First-principles data

At the r2SCAN-D4/SMD//B3LYP-D4 level, Hf-N cleavage by F⁻(aq) in HfF3-NH2 (oxidized Hf nitride surface, cluster model) (3 added explicit waters, c(etchant) = 1 mol/L, via initial addition of the new group to the metal) (remark: this method missed its lab check; the change with temperature is unreliable; the metal has fewer neighbors than in many solids, so may react far more easily than its film; the metal may hold too few waters; ωB97M-V's barriers on metals are below measured ones) shows a per-bond log10 TST rate (rate in s⁻¹) for 1 M etchant at T = 80 °C of 5.5.

At the ωB97M-V/C-PCM//B3LYP-D4 level, Mo–N bond cleavage in MoO2(OH)-NHMoO2OH (a cluster model of an oxidized molybdenum nitride surface) by HF in aqueous solution (3 added explicit waters, c(etchant) = 1 mol/L, via initial addition of the new group to the metal) (remark: this method missed its lab check; the change with temperature is unreliable; the metal has fewer neighbors than in many solids, so may react far more easily than its film; the metal may hold too few waters; ωB97M-V's barriers on metals are below measured ones; forms with a further bridge, which can be much lower, were left out) shows a per-bond log10 TST rate (rate in s⁻¹) for 1 M etchant at T = 80 °C of 10.2.

According to LC-ωPBE-D3(BJ)/SMD//B3LYP-D4, Al–Sb bond cleavage in AlCl2(H2O)-SbH2 (a cluster model of AlSb) by HCl in aqueous solution (1 M pre-complexed etchant, +3 explicit H2O, direct reaction, no adduct formed) (remark: this method missed its lab check; the change with temperature is unreliable; the metal has fewer neighbors than in many solids, so may react far more easily than its film; the metal may hold too few waters; ωB97M-V's barriers on metals are below measured ones) has a log10(k_Eyring/s⁻¹) per bond at 80 °C with 1 mol/L pre-associated etchant of 4.3.

At the r2SCAN-D4/SMD//B3LYP-D4 level, the scission of the Si-N bond of SiF3-N(SiH3)2 (a Si3N4 model cluster) by HF2⁻ in aqueous solution (microsolvated by 6 extra waters, 1 mol/L etchant, associative route) (remark: this method missed its lab check; the change with temperature is unreliable; rough, as its top isn't a saddle; ωB97M-V's Si-N barriers are far below those from measured etch rates) shows a per-bond log10 TST rate (rate in s⁻¹) for 1 M etchant at T = 80 °C of 5.6.

According to r2SCAN-D4/SMD//B3LYP-D4, aqueous H2O2–HCl oxidation of the Si–H bond of Si(GeH3)3–H as a molecular model of SiGe (3 additional explicit water molecules, 1 M preassociated etchant, single-step oxidation) (remark: this method missed its lab check; the change with temperature is unreliable) has a log10(k_Eyring/s⁻¹) per bond at 80 °C with 1 mol/L pre-associated etchant of -0.9.

At the PBE0-D3(BJ)/SMD//B3LYP-D4 level, the aqueous Si(SiH3)3–Cl + F⁻ reaction (Si–Cl scission, cluster model of Si after halogen etching) (microsolvated by 6 extra waters, 1 mol/L etchant, associative route) (remark: this method missed its lab check; the change with temperature is unreliable; rough, as its top isn't a saddle) shows a per-bond log10 TST rate (rate in s⁻¹) for 1 M etchant at T = 80 °C of 7.2.

At the PBE0-D3(BJ)/SMD//B3LYP-D4 level, the wet-etch reaction in which HF in water breaks the Si-Si bond of silicon modeled as a Si(SiH3)(OH)2-SiH3 cluster (no extra explicit H2O, [etchant] = 1 M, direct route, no adduct) (remark: this method missed its lab check; the change with temperature is unreliable) shows a per-bond log10 TST rate (rate in s⁻¹) for 1 M etchant at T = 80 °C of -10.4.

At the PBE0-D3(BJ)/SMD//B3LYP-D4 level, the aqueous reaction of water with the SiO2 model cluster Si(OSiH3)F2-OSiH3 that breaks the Si–O bond (1 extra explicit H2O, pure water with no added etchant, stepwise via adduct) (remark: this method missed its lab check; the change with temperature is unreliable) shows a log10 of the Eyring rate constant per bond (s⁻¹) in pure water at 80 °C of 0.9 and a log10 of the Eyring rate constant per bond (s⁻¹) in pure water at 160 °C of 1.5.

According to ωB97M-V/C-PCM//B3LYP-D4, the aqueous cleavage of the Si-O bond of Si(OH)3-OPO(OH)2 (a cluster model of phosphosilicate glass) by two HF (3 extra explicit H2O, [preassociated etchant] = 1 M, associative mechanism) (remark: this method missed its lab check; the change with temperature is unreliable) has a log10(k_Eyring/s⁻¹) per bond at 80 °C with 1 mol/L pre-associated etchant of 6.0.

At the PBE0-D3(BJ)/SMD//B3LYP-D4 level, hydrolytic cleavage of the molybdenum–oxygen bond of the MoO3 model compound MoO2(OH)-OMoO2OH by H3O⁺ in aqueous acid (with 2 extra water molecules treated explicitly, 1 mol L⁻¹ etchant, via hydrolysis) (remark: this method missed its lab check; the change with temperature is unreliable; the metal has fewer neighbors than in many solids, so may react far more easily than its film; the metal may hold too few waters; ωB97M-V's barriers on metals are below measured ones; forms with a further bridge, which can be much lower, were left out) shows a per-bond log10 TST rate (rate in s⁻¹) for 1 M etchant at T = 80 °C of 1.9 and a per-bond log10 TST rate (rate in s⁻¹) for 1 M etchant at T = 160 °C of 2.2.

At the LC-ωPBE-D3(BJ)/SMD//B3LYP-D4 level, the aqueous oxidation of the Si-As bond of SiF3-AsH2 (a cluster model of arsenic-doped silicon) by peracetic acid (1 M etchant, +3 explicit H2O, multi-step oxidation) (remark: this method missed its lab check; the change with temperature is unreliable) shows a per-bond log10 TST rate (rate in s⁻¹) for 1 M etchant at T = 80 °C of -1.2.

At the PBE0-D3(BJ)/SMD//B3LYP-D4 level, the cleavage of the Si-N bond in Si(NH2)F2-N(SiH3)2 (a Si3N4 model cluster) by aqueous F⁻ (microsolvated by 3 extra waters, 1 mol/L etchant, associative route) (remark: this method missed its lab check; probably overstates the barrier, as another protonated group would leave first; ωB97M-V's Si-N barriers are far below those from measured etch rates) shows a per-bond log10 TST rate (rate in s⁻¹) for 1 M etchant at T = 25 °C of 1.1.

According to LC-ωPBE-D3(BJ)/SMD//B3LYP-D4, the aqueous cleavage of the Si-N bond of SiF3-N(SiH3)2 (a cluster model of silicon nitride) by F⁻ (1 further explicit water, etchant at 1 mol/L, associative path) (remark: this method missed its lab check; the change with temperature is unreliable; with so few waters the barrier may be far off; ωB97M-V's Si-N barriers are far below those from measured etch rates) has a per-bond log10 TST rate (rate in s⁻¹) for 1 M etchant at T = 80 °C of 2.2.

At the LC-ωPBE-D3(BJ)/SMD//B3LYP-D4 level, the reaction of the OH⁻ anion with SiH(GeH3)(SiH3)–GeH3 (model compound for SiGe) that cleaves the Si–Ge linkage in water (microsolvated by 3 extra waters, 1 mol/L etchant, associative route) (remark: this method missed its lab check; the change with temperature is unreliable; ωB97M-V's barriers for Ge and SiGe are far above those from measured etch rates) shows a per-bond log10 TST rate (rate in s⁻¹) for 1 M etchant at T = 80 °C of 2.4.

According to ωB97M-V/C-PCM//B3LYP-D4, the reaction of the OH⁻ anion with SiF3–OSi(OH)3 (model compound for SiO2) that cleaves the Si–O linkage in water (microsolvated by 2 extra waters, 1 mol/L etchant, associative route) (remark: this method missed its lab check; the change with temperature is unreliable) has a per-bond log10 TST rate (rate in s⁻¹) for 1 M etchant at T = 80 °C of 1.3.

At the r2SCAN-D4/SMD//B3LYP-D4 level, the reaction of the HF2⁻ anion with InCl2(H2O)–OIn(OH)2(H2O) (model compound for In2O3) that cleaves the In–O linkage in water (3 added explicit waters, c(etchant) = 1 mol/L, via initial addition of the new group to the metal) (remark: this method missed its lab check; the change with temperature is unreliable; the metal has fewer neighbors than in many solids, so may react far more easily than its film; the metal may hold too few waters; ωB97M-V's barriers on metals are below measured ones; forms with a further bridge, which can be much lower, were left out) shows a per-bond log10 TST rate (rate in s⁻¹) for 1 M etchant at T = 80 °C of 7.3.

According to r2SCAN-D4/SMD//B3LYP-D4, the aqueous-phase reaction of H2O with GeH2(GeH3)-GeH3 (Ge cluster model) that breaks the Ge-Ge bond (in neat water with 4 additional explicit waters, direct route without adduct formation) (remark: this method missed its lab check; the change with temperature is unreliable; ωB97M-V's barriers for Ge and SiGe are far above those from measured etch rates) has a log10 of the Eyring rate constant per bond (s⁻¹) in pure water at 80 °C of -12.3 and a log10 of the Eyring rate constant per bond (s⁻¹) in pure water at 160 °C of -9.3.

At the ωB97M-V/C-PCM//B3LYP-D4 level, the cleavage of the Si–N bond of the silicon nitride cluster model SiF3-N(SiH3)2 by H3PO4 in aqueous solution (no extra explicit H2O, [etchant] = 1 M, associative mechanism) (remark: this method missed its lab check; the change with temperature is unreliable; ωB97M-V's Si-N barriers are far below those from measured etch rates) shows a per-bond log10 TST rate (rate in s⁻¹) for 1 M etchant at T = 80 °C of 4.8 and a per-bond log10 TST rate (rate in s⁻¹) for 1 M etchant at T = 160 °C of 4.6.

According to LC-ωPBE-D3(BJ)/SMD//B3LYP-D4, the aqueous cleavage of the Si-Cl bond of Si(SiH3)3-Cl (a cluster model of silicon after a halogen's etch) by OH⁻ (no further explicit waters, etchant at 1 mol/L, direct path with no adduct) (remark: this method missed its lab check; the change with temperature is unreliable; rough, as its top isn't a saddle; with so few waters the barrier may be far off) has a per-bond log10 TST rate (rate in s⁻¹) for 1 M etchant at T = 80 °C of 8.2.

At the ωB97M-V/C-PCM//B3LYP-D4 level, the aqueous cleavage of the Sn-O bond of Sn(OH)-OSnOH (a cluster model of SnO) by water (3 further explicit waters, in pure water, hydrolysis) (remark: this method missed its lab check; the change with temperature is unreliable; rough, as its top isn't a saddle; the metal has fewer neighbors than in many solids, so may react far more easily than its film; the metal may hold too few waters; ωB97M-V's barriers on metals are below measured ones; forms with a further bridge, which can be much lower, were left out) shows a log10 of the Eyring rate constant per bond (s⁻¹) in pure water at 80 °C of 9.8 and a log10 of the Eyring rate constant per bond (s⁻¹) in pure water at 160 °C of 10.6.

At the ωB97M-V/C-PCM//B3LYP-D4 level, Al–N bond cleavage in Al(OH)2(H2O)-NHAl(OH)2(H2O) (a cluster model of AlN) by H3PO4 in aqueous solution (3 added explicit waters, c(etchant) = 1 mol/L, via initial addition of the new group to the metal) (remark: this method missed its lab check; the change with temperature is unreliable; the metal has fewer neighbors than in many solids, so may react far more easily than its film; the metal may hold too few waters; ωB97M-V's barriers on metals are below measured ones; forms with a further bridge, which can be much lower, were left out) shows a per-bond log10 TST rate (rate in s⁻¹) for 1 M etchant at T = 80 °C of 4.0 and a per-bond log10 TST rate (rate in s⁻¹) for 1 M etchant at T = 160 °C of 5.8.

According to ωB97M-V/C-PCM//B3LYP-D4, the wet chemical oxidation of the Ge-Si bond in SiGe (cluster model Ge(SiH3)3-SiH3) by ClO⁻ in water (1 M etchant, +3 explicit H2O, multi-step oxidation) (remark: this method missed its lab check; the change with temperature is unreliable; only the oxidant's O transfer was searched, and its Cl transfer may be much faster; ωB97M-V's barriers for Ge and SiGe are far above those from measured etch rates) has a per-bond log10 TST rate (rate in s⁻¹) for 1 M etchant at T = 80 °C of 3.8.

At the ωB97M-V/C-PCM//B3LYP-D4 level, the aqueous cleavage of the Ge-O bond of Ge(OH)3-OGe(OH)3 (a cluster model of GeO2) by water (1 further explicit water, in pure water, associative path) (remark: this method missed its lab check; the change with temperature is unreliable) shows a log10 of the Eyring rate constant per bond (s⁻¹) in pure water at 80 °C of 1.1 and a log10 of the Eyring rate constant per bond (s⁻¹) in pure water at 160 °C of 1.7.

At the r2SCAN-D4/SMD//B3LYP-D4 level, aqueous Si-N acid hydrolysis of SiF3-NHSiH3 (SiN cluster model) with H3O⁺ (with 1 more explicit water and 1 M etchant, adduct-forming associative path) (remark: this method missed its lab check; the change with temperature is unreliable; with so few waters the barrier may be far off; ωB97M-V's Si-N barriers are far below those from measured etch rates) shows a per-bond log10 TST rate (rate in s⁻¹) for 1 M etchant at T = 80 °C of 3.4 and a per-bond log10 TST rate (rate in s⁻¹) for 1 M etchant at T = 160 °C of 4.0.

According to LC-ωPBE-D3(BJ)/SMD//B3LYP-D4, the Si–O scission in Si(OH)3–OAl(OH)3⁻ by OH⁻ in aqueous solution (cluster model for Al-bearing silicate) (microsolvated by 3 extra waters, 1 mol/L etchant, associative route) (remark: this method missed its lab check; the change with temperature is unreliable; continuum solvation is poor at so high a charge; the metal has fewer neighbors than in many solids, so may react far more easily than its film; the metal may hold too few waters; forms with a further bridge, which can be much lower, were left out) has a per-bond log10 TST rate (rate in s⁻¹) for 1 M etchant at T = 80 °C of 0.1.

At the r2SCAN-D4/SMD//B3LYP-D4 level, the Ge-Ge bond-breaking step in germanium etching by aqueous F⁻ (cluster model Ge(GeH3)(OH)2-GeH3) (microsolvated by 2 extra waters, 1 mol/L etchant, associative route) (remark: this method missed its lab check; the change with temperature is unreliable; ωB97M-V's barriers for Ge and SiGe are far above those from measured etch rates) shows a per-bond log10 TST rate (rate in s⁻¹) for 1 M etchant at T = 80 °C of -1.4.

According to DLPNO-CCSD(T)/CBS//B3LYP-D4 plus ωB97M-V/SMD solvation, hydrolytic Si–F scission in Si(OH)3-F by H3O⁺ under acidic aqueous conditions (microsolvated by 4 extra waters, 1 mol/L etchant, associative route) (remark: this method missed its lab check; the change with temperature is unreliable; probably too high, as the hydronium must stay beside the bond) has a per-bond log10 TST rate (rate in s⁻¹) for 1 M etchant at T = 80 °C of -4.4 and a per-bond log10 TST rate (rate in s⁻¹) for 1 M etchant at T = 160 °C of -3.2.

At the LC-ωPBE-D3(BJ)/SMD//B3LYP-D4 level, the aqueous-phase reaction of HF2⁻ with SiH2(SiH3)-SiH3 (Si cluster model) that breaks the Si-Si bond (microsolvated by 4 extra waters, 1 mol/L etchant, associative route) (remark: this method missed its lab check; the change with temperature is unreliable) shows a per-bond log10 TST rate (rate in s⁻¹) for 1 M etchant at T = 80 °C of -5.8.

At the LC-ωPBE-D3(BJ)/SMD//B3LYP-D4 level, the aqueous-phase reaction of NH2O⁻ with SiH(SiH3)F-SiH3 (Si cluster model) that breaks the Si-Si bond (microsolvated by 3 extra waters, 1 mol/L etchant, associative route) (remark: this method missed its lab check; the change with temperature is unreliable) shows a per-bond log10 TST rate (rate in s⁻¹) for 1 M etchant at T = 80 °C of 2.1.

According to PBE0-D3(BJ)/SMD//B3LYP-D4, the aqueous cleavage of the Si-N bond of Si(OH)3-NHSi(OH)3 (a cluster model of silicon nitride) by H3PO4 with H3O⁺ (3 further explicit waters, etchant at 1 mol/L, its parts already together, associative path) (remark: this method missed its lab check; the change with temperature is unreliable; ωB97M-V's Si-N barriers are far below those from measured etch rates) has a log10(k_Eyring/s⁻¹) per bond at 80 °C with 1 mol/L pre-associated etchant of 4.6 and a log10(k_Eyring/s⁻¹) per bond at 160 °C with 1 mol/L pre-associated etchant of 3.8.

At the r2SCAN-D4/SMD//B3LYP-D4 level, Ge–O bond cleavage in Ge(OH)3-OGe(OH)3 (a cluster model of GeO2) by H3PO4 in aqueous solution (microsolvated by 6 extra waters, 1 mol/L etchant, associative route) (remark: this method missed its lab check; the change with temperature is unreliable; B3LYP-D4 and ωB97M-V disagree, so the saddle may be misplaced) shows a per-bond log10 TST rate (rate in s⁻¹) for 1 M etchant at T = 80 °C of 5.9 and a per-bond log10 TST rate (rate in s⁻¹) for 1 M etchant at T = 160 °C of 4.7.

According to ωB97M-V/C-PCM//B3LYP-D4, cleavage of the Si-Si linkage in the Si cluster model SiF3-SiF3 by aqueous F⁻ (microsolvated by 3 extra waters, 1 mol/L etchant, associative route) (remark: this method missed its lab check; the change with temperature is unreliable) has a per-bond log10 TST rate (rate in s⁻¹) for 1 M etchant at T = 80 °C of 5.9.